Simulation summary

| crystal | case | method | remark | result |
|---|---|---|---|---|
| the aqueous cleavage of the B-O bond of B(OH)2-OSi(OH)3 (a cluster model of borosilicate glass) by HF with HCl | 3 further explicit waters, etchant at 1 mol/L, its parts already together, associative path | LC-ωPBE-D3(BJ)/SMD//B3LYP-D4 | this method missed its lab check | G(reactant complex) − G(separated reactants) at 25 °C 26.4 kJ/mol; first transition-state free energy with respect to infinitely separated reactants (boron–fluorine bond formation and hydrogen transfer, 25 °C) 38.9 kJ/mol; G_rel of the 1st intermediate (adduct, T = 25 °C, referenced to separated reactants) 26.4 kJ/mol; ΔG(separated reactants → adduct Int2) at 25 °C 28.2 kJ/mol; ΔG(TS3, B–O cleavage) vs. separated reactants at 25 °C 37.6 kJ/mol; product-complex free energy at 25 °C, referenced to the free reactants 17.5 kJ/mol |
| reaction in water in which HO2⁻ oxidizes the Si-H bond of Si(SiH3)(SnH3)(OH)-H (a molecular model of SiGeSn) | stepwise oxidative pathway, 1 M etchant, 3 added explicit waters | PBE0-D3(BJ)/SMD//B3LYP-D4 | this method missed its lab check | G(reactant complex) − G(separated reactants) at 25 °C -12.4 kJ/mol; relative Gibbs energy of TS1 (Si-O formation, 25 °C, separated reactants taken as zero) 26.4 kJ/mol; ΔG(separated reactants → intermediate adduct) at 25 °C 1.4 kJ/mol; Gibbs energy of the second transition state relative to the separated reactants (H-O forms, Si-H breaks, O-O breaks and 2 H transfers, 25 °C) 44.4 kJ/mol; product-complex free energy at 25 °C, referenced to the free reactants -445.7 kJ/mol |
| aqueous hydrolysis of the silicon model compound SiH2(OH)-SiH(SiH3)2 at the Si-Si bond | in neat water with 3 additional explicit waters, direct route without adduct formation | PBE0-D3(BJ)/SMD//B3LYP-D4 | this method missed its lab check | G(reactant complex) − G(separated reactants) at 25 °C 8.8 kJ/mol; Gibbs free energy of TS1 (Si–O formation, Si–Si cleavage and H transfer) relative to the separated reactants at 25 °C 79.3 kJ/mol; Gibbs free energy of the intermediate (bond cleaved, new group on the central atom) relative to the separated reactants at 25 °C 55.5 kJ/mol; G(TS2) − G(separated reactants) for H transfer at 25 °C 57.4 kJ/mol; product-complex free energy at 25 °C, referenced to the free reactants -59.8 kJ/mol |
| splitting of the Si–O linkage of Si(NH2)3-OSiH3 (a molecular model of silicon oxynitride) by the OH⁻ anion in aqueous media | 3 added explicit waters, c(etchant) = 1 mol/L, along the associative path | r2SCAN-D4/SMD//B3LYP-D4 | this method missed its lab check | G(reactant complex) − G(separated reactants) at 25 °C 27.8 kJ/mol; first transition-state free energy with respect to infinitely separated reactants (silicon–oxygen bond formation and hydrogen transfer, 25 °C) 60.2 kJ/mol; ΔG(separated reactants → intermediate adduct) at 25 °C 16.2 kJ/mol; ΔG‡(TS2) with respect to the separated reactants for Si–O bond scission at 25 °C 40.6 kJ/mol; product-complex free energy at 25 °C, referenced to the free reactants -22.4 kJ/mol |
| GeH2(SiH3)-H + HF2⁻ (aqueous Ge-H cleavage, SiGe cluster model) | 3 additional explicit water molecules, 1 M etchant, direct pathway without adduct formation | r2SCAN-D4/SMD//B3LYP-D4 | this method missed its lab check | G(reactant complex) − G(separated reactants) at 25 °C 28.2 kJ/mol; G(TS) − ΣG(isolated reactants) at 25 °C for Ge–F formation and Ge–H scission with H transfer 117.2 kJ/mol; product-complex free energy at 25 °C, referenced to the free reactants 18.4 kJ/mol |
| aqueous B(OH)2-OSi(OH)3 + H2O reaction with H3PO4 assistance (B-O cleavage, borosilicate glass cluster model) | 3 added explicit waters, c(etchant) = 1 mol/L, along the associative path | r2SCAN-D4/SMD//B3LYP-D4 | this method missed its lab check | G(reactant complex) − G(separated reactants) at 25 °C 9.6 kJ/mol; relative Gibbs energy of TS1 (B-O formation, 25 °C, separated reactants taken as zero) 37.4 kJ/mol; G_rel of the 1st intermediate (adduct, T = 25 °C, referenced to separated reactants) 32.5 kJ/mol; ΔG(separated reactants → adduct Int2) at 25 °C 44.3 kJ/mol; product-complex free energy at 25 °C, referenced to the free reactants 17.8 kJ/mol |
| the aqueous cleavage of the Si-Si bond of Si(AsH2)(SiH3)(OH)-SiH3 (a cluster model of silicon with arsenic) by water | 3 further explicit waters, in pure water, direct path with no adduct | ωB97M-V/SMD//B3LYP-D4 | this method missed its lab check | G(reactant complex) − G(separated reactants) at 25 °C 14.2 kJ/mol; Gibbs free energy of TS1 (Si–O formation, Si–Si cleavage and H transfer) relative to the separated reactants at 25 °C 109.0 kJ/mol; Gibbs free energy of the intermediate (bond cleaved, new group on the central atom) relative to the separated reactants at 25 °C 94.4 kJ/mol; product-complex free energy at 25 °C, referenced to the free reactants -79.9 kJ/mol |
| aqueous cleavage of the Si-O bond of Si(CH3)3-OSi(OH)3 (a cluster model of a silylated oxide or low-k film) by water (helped by H2PO4⁻) | 3 additional explicit water molecules, 1 M etchant, direct pathway without adduct formation | LC-ωPBE-D3(BJ)/SMD//B3LYP-D4 | this method missed its lab check | G(reactant complex) − G(separated reactants) at 25 °C -0.4 kJ/mol; relative free energy of the TS (Si-O formation, Si-O cleavage and 4 H transfers, separated reactants = 0, 25 °C) 105.9 kJ/mol; product-complex free energy at 25 °C, referenced to the free reactants 12.3 kJ/mol |
| aqueous Si-N bond scission in Si(NHSiH3)2(NH2)-NH2 (a cluster representing silicon nitride) by HF in the presence of H3O⁺ | 1 M pre-complexed etchant, +3 explicit H2O, associative route | DLPNO-CCSD(T)/CBS//B3LYP-D4 plus ωB97M-V/SMD solvation | this method missed its lab check | G(reactant complex) − G(separated reactants) at 25 °C -23.6 kJ/mol; Gibbs free energy of the first transition state (Si-F bond formation and 2 H transfers) relative to the separated reactants at 25 °C -8.8 kJ/mol; G_rel of the 1st intermediate (adduct, T = 25 °C, referenced to separated reactants) -57.7 kJ/mol; ΔG(separated reactants → adduct Int2) at 25 °C -108.4 kJ/mol; product-complex free energy at 25 °C, referenced to the free reactants -161.3 kJ/mol |
| Si–Si bond cleavage by aqueous HF2⁻ at the (100)-like Si(OH)F-Si edge site of the H-terminated Si10 cage cluster | 3 added explicit waters, c(etchant) = 1 mol/L, along the associative path | PBE0-D3(BJ)/SMD//B3LYP-D4 | this method missed its lab check | G(reactant complex) − G(separated reactants) at 25 °C 12.8 kJ/mol; relative Gibbs energy of TS1 (Si-F formation, 25 °C, separated reactants taken as zero) 38.3 kJ/mol; G_rel of the 1st intermediate (adduct, T = 25 °C, referenced to separated reactants) 16.2 kJ/mol; Gibbs free energy of TS2 (Si–Si bond cleavage) relative to the separated reactants at 25 °C 37.8 kJ/mol; second-intermediate free energy referenced to the free reactants (bond broken, entering group bonded to the centre, 25 °C) 27.0 kJ/mol; Gibbs free energy change at 25 °C from the isolated reactants to the third transition state (transfer of hydrogen) 30.9 kJ/mol |
| Nb–N bond breaking by OH⁻(aq) in the NbO(OH)2-NHNbO(OH)2 cluster model of an oxidized Nb nitride surface | 1 M etchant, +3 explicit H2O, hydrolytic cleavage | PBE0-D3(BJ)/SMD//B3LYP-D4 | this method missed its lab check; includes the metal's uptake of water; the metal may hold too few waters; forms with a further bridge, which can be much lower, were left out | G(reactant complex) − G(separated reactants) at 25 °C -100.3 kJ/mol; free energy barrier to Nb–N bond breaking measured from the isolated reactants at 25 °C -55.6 kJ/mol; product-complex free energy at 25 °C, referenced to the free reactants -135.2 kJ/mol |
| the aqueous cleavage of the Si-O bond of Si(CH3)3-OSi(OH)3 (a cluster model of a silylated oxide or low-k film) by water (helped by acetic acid) | 3 further explicit waters, etchant at 1 mol/L, direct path with no adduct | r2SCAN-D4/SMD//B3LYP-D4 | this method missed its lab check | G(reactant complex) − G(separated reactants) at 25 °C 4.4 kJ/mol; Gibbs energy of the transition state relative to the separated reactants (Si-O forms, Si-O breaks and H transfer, 25 °C) 86.4 kJ/mol; product-complex free energy at 25 °C, referenced to the free reactants 18.7 kJ/mol |
| oxidation by aqueous ClO⁻ of the Si–H bond in silicon modeled as a Si(SiH3)3–H cluster | stepwise oxidative pathway, 1 M etchant, 3 added explicit waters | DLPNO-CCSD(T)/CBS//B3LYP-D4 plus ωB97M-V/SMD solvation | this method missed its lab check | G(reactant complex) − G(separated reactants) at 25 °C 40.5 kJ/mol; relative Gibbs energy of TS1 (Si-O formation, 25 °C, separated reactants taken as zero) 64.3 kJ/mol; ΔG(separated reactants → intermediate adduct) at 25 °C 60.3 kJ/mol; Gibbs energy of the second transition state relative to the separated reactants (H-O forms, Si-H breaks and O-Cl breaks, 25 °C) 92.5 kJ/mol; product-complex free energy at 25 °C, referenced to the free reactants -357.6 kJ/mol |
| aqueous cleavage of the Si-O bond of Si(OH)-O at a corner of the prism Si6O9, on the edge between its two triangles, whose other corners bear H (a cluster model of SiO2) by F⁻ | 3 added explicit waters, c(etchant) = 1 mol/L, along the associative path | PBE0-D3(BJ)/SMD//B3LYP-D4 | this method missed its lab check | G(reactant complex) − G(separated reactants) at 25 °C 11.5 kJ/mol; relative Gibbs energy of TS1 (Si-F formation, 25 °C, separated reactants taken as zero) 44.2 kJ/mol; ΔG(separated reactants → intermediate adduct) at 25 °C 19.1 kJ/mol; ΔG‡(TS2) with respect to the separated reactants for Si–O bond scission at 25 °C 63.4 kJ/mol; product-complex free energy at 25 °C, referenced to the free reactants 13.0 kJ/mol |
| aqueous cleavage of the Si-O bond of Si(OH)-O at a corner of the cube Si8O12, whose other corners bear H (a cluster model of SiO2) by H3PO4 | 3 added explicit waters, c(etchant) = 1 mol/L, along the associative path | ωB97M-V/C-PCM//B3LYP-D4 | this method missed its lab check | G(reactant complex) − G(separated reactants) at 25 °C 23.9 kJ/mol; relative Gibbs energy of TS1 (Si-O formation, 25 °C, separated reactants taken as zero) 57.8 kJ/mol; ΔG(separated reactants → intermediate adduct) at 25 °C 54.8 kJ/mol; ΔG‡ of TS2 (Si–O scission with 2 H transfers, 25 °C) measured from the separated reactants 83.8 kJ/mol; product-complex free energy at 25 °C, referenced to the free reactants 40.4 kJ/mol |
| silicon nitride Si-N scission by HF2⁻ with NH4⁺ (aqueous, cluster model Si(OH)3-NHSiH3) | 1 M pre-complexed etchant, +3 explicit H2O, associative route | PBE0-D3(BJ)/SMD//B3LYP-D4 | this method missed its lab check | G(reactant complex) − G(separated reactants) at 25 °C 3.5 kJ/mol; relative Gibbs energy of TS1 (Si-F formation, 25 °C, separated reactants taken as zero) 52.5 kJ/mol; G_rel of the 1st intermediate (adduct, T = 25 °C, referenced to separated reactants) 31.2 kJ/mol; G(TS2) − G(separated reactants) for H transfer at 25 °C 40.4 kJ/mol; ΔG(separated reactants → adduct Int2) at 25 °C 3.9 kJ/mol; product-complex free energy at 25 °C, referenced to the free reactants -29.2 kJ/mol |
| the aqueous cleavage of the Al-N bond of [Al(OH)3-NH2]⁻ (a cluster model of AlN in an alkali) by H3PO4 | 3 further explicit waters, etchant at 1 mol/L, a path on which the metal first binds the new group | PBE0-D3(BJ)/SMD//B3LYP-D4 | this method missed its lab check; includes the metal's uptake of water; the metal may hold too few waters | G(reactant complex) − G(separated reactants) at 25 °C -102.1 kJ/mol; relative Gibbs energy of TS1 (Al-O formation, 25 °C, separated reactants taken as zero) -86.9 kJ/mol; G(intermediate) − G(separated reactants) at 25 °C (bond intact, new non-aqua ligand on the metal) -118.3 kJ/mol; ΔG‡(TS2) with respect to the separated reactants for Al–N bond scission at 25 °C -95.7 kJ/mol; product-complex free energy at 25 °C, referenced to the free reactants -143.1 kJ/mol |
| Si–O bond-breaking reaction of Si(OH)3-OGa(OH)2(H2O) (a molecular model of gallium silicate) with HF and H3O⁺ acting together in water | 1 M pre-complexed etchant, +3 explicit H2O, associative route | PBE0-D3(BJ)/SMD//B3LYP-D4 | this method missed its lab check; includes the metal's uptake of water; the metal may hold too few waters; forms with a further bridge, which can be much lower, were left out | G(reactant complex) − G(separated reactants) at 25 °C -28.4 kJ/mol; first transition-state free energy with respect to infinitely separated reactants (silicon–fluorine bond formation and hydrogen transfer, 25 °C) 30.5 kJ/mol; G_rel of the 1st intermediate (adduct, T = 25 °C, referenced to separated reactants) 20.9 kJ/mol; ΔG‡ of TS2 (2 H transfers) measured from the separated reactants at 25 °C 17.8 kJ/mol; ΔG(separated reactants → adduct Int2) at 25 °C 2.0 kJ/mol; ΔG(TS3, 2 H transfers) vs. separated reactants at 25 °C 16.3 kJ/mol |
| aqueous hydrolysis of the silicon model compound Si(SiH3)F2-SiH3 at the Si-Si bond | pure water, 3 explicit water molecules added, via the associative pathway | PBE0-D3(BJ)/SMD//B3LYP-D4 | this method missed its lab check | G(reactant complex) − G(separated reactants) at 25 °C 21.3 kJ/mol; Gibbs free energy of the first transition state (Si-O bond formation and 2 H transfers) relative to the separated reactants at 25 °C 45.3 kJ/mol; G_rel of the 1st intermediate (adduct, T = 25 °C, referenced to separated reactants) 27.5 kJ/mol; Gibbs free energy of TS2 (Si–Si bond cleavage) relative to the separated reactants at 25 °C 77.0 kJ/mol; second-intermediate free energy referenced to the free reactants (bond broken, entering group bonded to the centre, 25 °C) 62.7 kJ/mol; product-complex free energy at 25 °C, referenced to the free reactants -85.8 kJ/mol |
| Si–N bond cleavage in Si(NH2)3-NHCH3 (a cluster model of SiCN) by H3PO4 in aqueous solution | 3 added explicit waters, c(etchant) = 1 mol/L, along the associative path | ωB97M-V/SMD//B3LYP-D4 | this method missed its lab check | G(reactant complex) − G(separated reactants) at 25 °C -27.9 kJ/mol; first transition-state free energy with respect to infinitely separated reactants (silicon–oxygen bond formation and hydrogen transfer, 25 °C) -6.2 kJ/mol; G_rel of the 1st intermediate (adduct, T = 25 °C, referenced to separated reactants) -90.3 kJ/mol; G(TS2) − G(separated reactants) for H transfer at 25 °C -61.1 kJ/mol; ΔG(separated reactants → adduct Int2) at 25 °C -72.6 kJ/mol; relative Gibbs energy of the third transition state (Si-O bond formation, 25 °C, separated reactants = 0) -52.8 kJ/mol |
| In–N bond cleavage in In(OH)2(H2O)-NHIn(OH)2(H2O) (a cluster model of InN) by HCl in aqueous solution | with 3 extra waters treated explicitly, 1 mol L⁻¹ preassembled etchant, metal first coordinates the incoming group | PBE0-D3(BJ)/SMD//B3LYP-D4 | this method missed its lab check; includes the metal's uptake of water; the metal may hold too few waters; forms with a further bridge, which can be much lower, were left out | G(reactant complex) − G(separated reactants) at 25 °C -74.1 kJ/mol; G(intermediate) − G(separated reactants) at 25 °C (bond intact, new non-aqua ligand on the metal) -90.4 kJ/mol; ΔG‡(TS2) with respect to the separated reactants for In–N bond scission at 25 °C -36.0 kJ/mol; product-complex free energy at 25 °C, referenced to the free reactants -89.2 kJ/mol |
| aqueous cleavage of the Si-Si bond of Si(OSiH3)3-SiH3 (a cluster model of silicon under its native oxide) by water | pure water, 3 explicit water molecules added, via the associative pathway | LC-ωPBE-D3(BJ)/SMD//B3LYP-D4 | this method missed its lab check | G(reactant complex) − G(separated reactants) at 25 °C 30.0 kJ/mol; Gibbs free energy of the first transition state (Si-O bond formation and 2 H transfers) relative to the separated reactants at 25 °C 93.3 kJ/mol; G_rel of the 1st intermediate (adduct, T = 25 °C, referenced to separated reactants) 82.0 kJ/mol; G(TS2) − G(separated reactants) for H transfer at 25 °C 83.9 kJ/mol; ΔG(separated reactants → adduct Int2) at 25 °C 77.5 kJ/mol; Gibbs energy of the third transition state relative to the separated reactants (Si-Si breaks and H transfer, 25 °C) 126.5 kJ/mol |
| the aqueous cleavage of the Si-N bond of Si(NH2)3-N(SiH3)2 (a cluster model of silicon nitride) by H2F3⁻ | 3 further explicit waters, etchant at 1 mol/L, associative path | r2SCAN-D4/SMD//B3LYP-D4 | this method missed its lab check | G(reactant complex) − G(separated reactants) at 25 °C -11.3 kJ/mol; relative Gibbs energy of TS1 (Si-F formation, 25 °C, separated reactants taken as zero) 16.9 kJ/mol; G_rel of the 1st intermediate (adduct, T = 25 °C, referenced to separated reactants) -35.3 kJ/mol; ΔG(separated reactants → adduct Int2) at 25 °C -1.2 kJ/mol; ΔG(TS3, Si–N cleavage) vs. separated reactants at 25 °C 5.1 kJ/mol; product-complex free energy at 25 °C, referenced to the free reactants -87.1 kJ/mol |
| the aqueous cleavage of the Si-N bond of Si(NH2)2-NH in the ring Si(NH2)2NH(SiH2NH) (a cluster model of silicon nitride) by water | 3 further explicit waters, in pure water, associative path | PBE0-D3(BJ)/SMD//B3LYP-D4 | this method missed its lab check | G(reactant complex) − G(separated reactants) at 25 °C 8.8 kJ/mol; first transition-state free energy with respect to infinitely separated reactants (silicon–oxygen bond formation and hydrogen transfer, 25 °C) 66.5 kJ/mol; G_rel of the 1st intermediate (adduct, T = 25 °C, referenced to separated reactants) -25.3 kJ/mol; G(TS2) − G(separated reactants) for H transfer at 25 °C -18.5 kJ/mol; ΔG(separated reactants → adduct Int2) at 25 °C -23.0 kJ/mol; product-complex free energy at 25 °C, referenced to the free reactants -99.0 kJ/mol |
| reaction in which solvent water hydrolyzes the Ge–N bond of a Ge(OH)3-NHGe(OH)3 cluster mimicking an oxidized germanium nitride surface | pure water, 3 explicit water molecules added, via the associative pathway | ωB97M-V/C-PCM//B3LYP-D4 | this method missed its lab check | G(reactant complex) − G(separated reactants) at 25 °C 8.0 kJ/mol; relative Gibbs energy of TS1 (Ge-O formation, 25 °C, separated reactants taken as zero) 67.5 kJ/mol; G_rel of the 1st intermediate (adduct, T = 25 °C, referenced to separated reactants) 57.2 kJ/mol; ΔG‡ of TS2 (2 H transfers) measured from the separated reactants at 25 °C 69.2 kJ/mol; ΔG(separated reactants → adduct Int2) at 25 °C 3.9 kJ/mol; ΔG(TS3, Ge–N cleavage) vs. separated reactants at 25 °C 14.8 kJ/mol |
| aqueous cleavage of the Si-O bond of SiF2-O in the ring SiF2O(SiH2O)3 (a cluster model of SiO2) by acid hydrolysis with H3O⁺ | 3 added explicit waters, c(etchant) = 1 mol/L, along the associative path | ωB97M-V/SMD//B3LYP-D4 | this method missed its lab check; probably too high, as the hydronium must stay beside the bond | G(reactant complex) − G(separated reactants) at 25 °C 40.1 kJ/mol; relative Gibbs energy of TS1 (Si-O formation, 25 °C, separated reactants taken as zero) 75.8 kJ/mol; G_rel of the 1st intermediate (adduct, T = 25 °C, referenced to separated reactants) 67.6 kJ/mol; G(TS2) − G(separated reactants) for H transfer at 25 °C 80.1 kJ/mol; ΔG(separated reactants → adduct Int2) at 25 °C 70.2 kJ/mol; Gibbs free energy change at 25 °C from the isolated reactants to the third transition state (transfer of hydrogen) 80.3 kJ/mol |
| aqueous cleavage of the Si-H bond of Si(SiH3)(PH2)(OH)-H (a cluster model of silicon with phosphorus) by OH⁻ | 3 added explicit waters, c(etchant) = 1 mol/L, along the associative path | PBE0-D3(BJ)/SMD//B3LYP-D4 | this method missed its lab check | G(reactant complex) − G(separated reactants) at 25 °C -18.8 kJ/mol; first transition-state free energy with respect to infinitely separated reactants (silicon–oxygen bond formation and hydrogen transfer, 25 °C) 40.1 kJ/mol; G_rel of the 1st intermediate (adduct, T = 25 °C, referenced to separated reactants) 5.0 kJ/mol; ΔG‡(TS2) with respect to the separated reactants for Si–H bond scission at 25 °C 34.8 kJ/mol; second-intermediate free energy referenced to the free reactants (bond broken, entering group bonded to the centre, 25 °C) 16.1 kJ/mol; Gibbs free energy change at 25 °C from the isolated reactants to the third transition state (transfer of hydrogen) 13.6 kJ/mol |
| the aqueous cleavage of the Ge-Si bond of Ge(GeH3)(SiH3)(OH)-SiH3 (a cluster model of SiGe) by HF2⁻ | 3 further explicit waters, etchant at 1 mol/L, direct path with no adduct | LC-ωPBE-D3(BJ)/SMD//B3LYP-D4 | this method missed its lab check | G(reactant complex) − G(separated reactants) at 25 °C 22.2 kJ/mol; Gibbs free energy of the intermediate (bond cleaved, new group on the central atom) relative to the separated reactants at 25 °C 150.6 kJ/mol; ΔG‡ of TS2 (3 H transfers) measured from the separated reactants at 25 °C 156.7 kJ/mol; product-complex free energy at 25 °C, referenced to the free reactants 2.9 kJ/mol |
| Ga–N bond cleavage in Ga(OH)2(H2O)-NHGa(OH)2(H2O) (a cluster model of GaN) by NH3 in aqueous solution | pathway with the entering group first bound to the metal, at 1 M etchant with 3 more explicit waters | PBE0-D3(BJ)/SMD//B3LYP-D4 | this method missed its lab check; includes the metal's uptake of water; the metal may hold too few waters; forms with a further bridge, which can be much lower, were left out | G(reactant complex) − G(separated reactants) at 25 °C -26.5 kJ/mol; relative Gibbs energy of TS1 (Ga-N formation, 25 °C, separated reactants taken as zero) 16.9 kJ/mol; G(intermediate) − G(separated reactants) at 25 °C (bond intact, new non-aqua ligand on the metal) -21.2 kJ/mol; ΔG‡(TS2) with respect to the separated reactants for Ga–N bond scission at 25 °C 36.1 kJ/mol; product-complex free energy at 25 °C, referenced to the free reactants -33.6 kJ/mol |
| SiH3-SiH3 + H3PO4 reaction in water (Si–Si cleavage, cluster model of Si) | 3 additional explicit water molecules, 1 M etchant, direct pathway without adduct formation | ωB97M-V/SMD//B3LYP-D4 | this method missed its lab check | G(reactant complex) − G(separated reactants) at 25 °C 32.5 kJ/mol; free-energy barrier from the separated reactants for Si–O bond formation and Si–Si bond cleavage with 2 hydrogen transfers at 25 °C 132.4 kJ/mol; product-complex free energy at 25 °C, referenced to the free reactants -53.1 kJ/mol |
| H3PO4-facilitated water attack on cluster-modeled SiO2 (Si(OH)F2-OSiH3) with Si-O bond rupture in an aqueous medium | 3 added explicit waters, c(etchant) = 1 mol/L, along the associative path | PBE0-D3(BJ)/SMD//B3LYP-D4 | this method missed its lab check | G(reactant complex) − G(separated reactants) at 25 °C 9.2 kJ/mol; relative Gibbs energy of TS1 (Si-O formation, 25 °C, separated reactants taken as zero) 40.2 kJ/mol; G_rel of the 1st intermediate (adduct, T = 25 °C, referenced to separated reactants) 32.8 kJ/mol; G(TS2) − G(separated reactants) for H transfer at 25 °C 38.2 kJ/mol; ΔG(separated reactants → adduct Int2) at 25 °C 34.4 kJ/mol; ΔG(INT3, adduct) vs. separated reactants at 25 °C 38.3 kJ/mol |
| HF2⁻ attack on a SiHF2-GeH3 cluster representing SiGe with Si–Ge bond rupture in aqueous medium | 3 added explicit waters, c(etchant) = 1 mol/L, along the associative path | PBE0-D3(BJ)/SMD//B3LYP-D4 | this method missed its lab check | G(reactant complex) − G(separated reactants) at 25 °C 30.0 kJ/mol; G_rel of the 1st intermediate (adduct, T = 25 °C, referenced to separated reactants) 0.3 kJ/mol; G(TS2) − G(separated reactants) for the Si–F bond-forming and H-transfer step at 25 °C 31.3 kJ/mol; ΔG(separated reactants → adduct Int2) at 25 °C 26.1 kJ/mol; ΔG(TS3, Si–Ge cleavage) vs. separated reactants at 25 °C 40.7 kJ/mol; G(Int3) − G(separated reactants) at 25 °C (Int3: bond cleaved, new group on the centre) 1.0 kJ/mol |